Computed values

Within HSE06 on r2SCAN geometries, Te on Ge's site at the perfect screw dislocation in Ge (Fd-3m) (Burgers vector 1/2⟨110⟩, line along ⟨110⟩, core structure: glide set, reconstructed with a double period, one defect per 16.1 Å of line) (remark: the same calculation in r2SCAN missed its lab check in Si; the clean core has a lower form, which was corrected for; an electronic state is unsure) is found to have an E_bind to the dislocation, positive when bound, EF at 48% of Eg from the valence band maximum, q_core = 0 and q_bulk = +2 of 1.04 eV and a binding energy to the dislocation in charge state +1 (positive = attractive) of 1.11 eV.

Within HSE06 on r2SCAN geometries, P on Si's site at the Si core of the Frank partial of vacancy type in carborundum (SiC) (P6_3mc) (4H polytype, b = 1/4[0001], ξ along ⟨11-20⟩, faulted (0001) plane, lowest-energy core among those searched, 12.3 Å line length per defect) (remark: the same calculation in r2SCAN missed its lab check in Si) is found to have a binding energy to the dislocation in charge state +1 (positive = attractive) of 0.74 eV.

Within r2SCAN, O on C's site at the 30° Shockley partial in carbon (C) (Fd-3m) (Burgers vector 1/6⟨112⟩, line along ⟨110⟩, glide plane (111), core structure: glide set, with its core atoms paired along the line, one defect per 10.1 Å of line) (remark: this method missed its lab check in Si) is found to have a defect–dislocation binding energy at EF = EV + 0.07 eV, positive for attraction of 3.05 eV and a defect–dislocation binding energy at EF = EV + 4.16 eV, positive for attraction of 3.91 eV.

V on Ta's site at the ⟨100⟩ edge dislocation in tantalum metal (Ta) (Im-3m) (⟨100⟩(011) slip system, dislocation line along ⟨011⟩, one defect every 9.3 Å along the dislocation) was studied in r2SCAN on PBEsol geometries (remark: this method missed its lab check), where its Eb to the dislocation, positive if attractive equals 0.95 eV.

Within dielectric-dependent r2SCAN hybrid on r2SCAN geometries, Be on Al's site at the As core of the 90° Shockley partial in aluminium arsenide (AlAs) (F-43m) (Burgers vector 1/6⟨112⟩, line along ⟨110⟩, glide plane (111), core structure: glide set, with the double-period reconstruction, one defect per 16.1 Å of line) (remark: the same calculation in r2SCAN missed its lab check in Si; includes the potential of a charged line, which depends on the cell) is found to have a binding energy to the dislocation in charge state -1 (positive = attractive) of 0.57 eV.

V on Si's site at the perfect screw dislocation in elemental silicon (Si) (Fd-3m) (Burgers vector 1/2⟨110⟩, line along ⟨110⟩, core structure: glide set, reconstructed with a double period, one defect per 15.4 Å of line) was studied in dielectric-dependent r2SCAN hybrid on r2SCAN geometries (remark: the same calculation in r2SCAN missed its lab check), where its binding energy to the dislocation in charge state -1 (positive = attractive) equals 0.94 eV.

V on Al's site at the threading screw (c-type) dislocation in aluminium nitride (AlN) (P6_3mc) ([0001] Burgers vector, [0001] line, energetically preferred core among those found, defect–defect distance along the line 10.0 Å) was studied in HSE06 on r2SCAN geometries (remark: the same calculation in r2SCAN missed its lab check in Si), where its defect–dislocation binding energy at EF = EV + 1.8 eV, positive for attraction equals 1.57 eV and its defect–dislocation binding energy at EF = EV + 3.94 eV, positive for attraction equals 2.38 eV.

Interstitial N at the 1/2⟨110⟩ 60° dislocation in gold (Au) (Fm-3m) (slip vector 1/2⟨110⟩ on (111), line sense along ⟨110⟩, one defect per 8.7 Å of dislocation length) was studied in RPBE on PBEsol geometries (remark: the same calculation in r2SCAN missed its lab check in other metals), where its Eb to the dislocation, positive if attractive equals 0.32 eV.